Simulation summary

According to r²SCAN, ordered MgS0.5Se0.5 [Ima2] has an energy relative to the P-4m2 order of 1.236 meV/atom.
At the PBEsol level, FeSrSO2 [P4/mmm] shows a net moment of 0.71 μB per atom.
At the GLLB-SC level, Sn2ZrS6 [C2/m] shows a hole mass (harmonic mean over directions) of 1.331 m_e.
According to PBE, TaSbO5 [P2/m] (+0.8% biaxial strain in the (001) plane) has an energy relative to the unstrained cell of 1.943 meV/atom and a mean in-plane stress, positive in tension of 2.913 GPa.
According to PBEsol, GeBiSbTe4 [I-4m2] has an energy of formation of -0.03 eV per atom.
According to PBE, Ca2Mg4AsBi3 [Cm] (-2.4% [001] uniaxial strain) has a longest distance from As to its first shell of neighbours of 2.776 Å and a mean transverse strain of 0.662 %.
According to r²SCAN+D3(BJ), Bi3Sb3Se4S2 [P3m1] (under 1.5 GPa) has a volume of 26.9 Å³ per atom.
According to r²SCAN, Mn4B6O15 [P1] has a net moment of 0.00 μB per atom.
According to vdW-DF2, Be3HgCdSe5 [Imm2] has a hole mass (harmonic mean over directions) of 0.325 m_e.
According to PBEsol, CoNiTe2 [P-3m1] (+2% uniaxial strain along [0001]) has a volume of 17.8 Å³ per atom.
At the PBEsol level, YAlO3 [R32] shows a static permittivity of 18.0. In the lab, YAlO3 (Pnma) shows a static permittivity of 16 (298 K).
According to PW91, NiHfGe2Si2 [F222] has a density of states within about 0.2 eV of the Fermi level of 0.570 states/eV per atom.
According to PBE, NbO2 [Fm-3m] has a density of states within about 0.2 eV of the Fermi level of 1.095 states/eV per atom and a mean Fermi velocity of 2.003 10⁵ m/s.
According to PBEsol, Fe3Mn2 [Fmmm] (under uniaxial strain of +2.4% in the [010] direction, other dimensions fixed) has a computed band gap of 0.00 eV.
According to SevenNet-0 (machine-learned potential), CoFe3B4 [Pm] has an energy of formation of -0.42 eV per atom.
According to PBE, Au3Cr3C [Fd-3m] has a lattice constant a of 11.77 Å.
At the PET-OMAD-S (machine-learned potential) level, MgBi [P-6m2] (-1% biaxial strain in the (0001) plane) shows a lowest optical phonon at the zone centre (negative if imaginary) of 118.8 cm⁻¹.
According to PBE, Ti2MoHfO8 [Cmm2] has a density of states within about 0.4 eV of the Fermi level of 0.297 states/eV per atom, a spin polarisation near the Fermi level of 71.15 % and a largest spin moment on one atom of 1.306 μB.
At the GFN1-xTB (tight binding) level, ordered Ge0.25Si0.75 [P-4m2] shows a volume of 22.6 Å³ per atom.
According to PBE, ordered Ga0.5Al0.5P0.5Sb0.5 [R3m] has a bulk modulus of 60 GPa.
At the PBE level, GdAuIn [P-62m] shows a largest spin moment on one atom of 6.788 μB.
According to r²SCAN, BiCa6SiN2 [Fm-3m] has a lattice constant a of 9.665 Å, a density of 3.720 g/cm³ and a mean distance to the nearest neighbour of 2.616 Å.
At the PBEsol level, Ag2SnBr4Cl2 [I4/mmm] (remark: doubtful) shows a mean electronic relative permittivity of 5.604 and a long-wavelength refractive index (mean over directions) of 2.367.
At the MACE-MPA-0+D3(BJ) (machine-learned potential) level, Al3YO6 [R-3] shows an energy of formation of -3.33 eV per atom.